First-principles data

crystal	symmetry	case	functional	remark	result
HfZnCa2O5	Pnma	-	r2SCAN meta-GGA	-	formation energy -3.07 eV per atom
W4BaB4	C2/m	-	r2SCAN meta-GGA	-	density 10.00 g/cm³; energy above competing phases 184 meV/atom; cohesive energy 6.67 eV/atom
Bi4HgAu6FeSb12	R-3	(01-12) facet	r2SCAN meta-GGA	-	surface energy 0.39 J/m²
MgTlLi2SbSe4	R3m	-	G0W0 with spin-orbit coupling	-	computed band gap 1.13 eV
HgCa3Te3Se	Pm-3m	-	r2SCAN+rVV10	-	magnetic moment 0.00 μB per atom
3R-AlAgO2	-	substitutional beryllium impurity at the aluminum site (BeAl)	the study of a defect (r2SCAN, against HSE06's band edges)	-	dopant's formation energy in mid-gap 1.94 eV
BeGeP2	I-42d	-	r2SCAN+rVV10	-	volume 17.4 Å³ per atom
Ga2PdPr	Cmcm	(010) facet	r2SCAN meta-GGA	-	surface energy 1.00 J/m²
Cs3AsS4	Pnma	(100) facet	r2SCAN+rVV10	-	surface energy 0.34 J/m²
PtW	P4/mmm	-	DFT (PBEsol)	-	magnetic moment 0.00 μB per atom
K2Ag3In	Pmma	-	r2SCAN meta-GGA	-	volume 28.3 Å³ per atom
Al2Sr2S5	P41212	-	HSE06 hybrid DFT	-	volume 26.1 Å³ per atom
AlY9Sb8	P-31m	-	a learned potential, on a structure that the potential relaxed and DFT didn't	-	volume by a learned potential, on a structure that it relaxed and DFT didn't 28.73 Å³ per atom; formation energy by a learned potential, on a structure that it relaxed and DFT didn't -1.168 eV per atom; energy above rivals by a learned potential, on a structure that it relaxed and DFT didn't 89 meV per atom
Zn7Cu3Ni12RbTe2	P4/mmm	-	r2SCAN meta-GGA	the magnetic order is undecided	magnetic moment 0.00 μB per atom
NaBiTiO4	P2/c	-	r2SCAN+rVV10	-	magnetic moment 0.00 μB per atom
Zn2SiS4	C2	-	r2SCAN meta-GGA	-	bulk modulus 47 GPa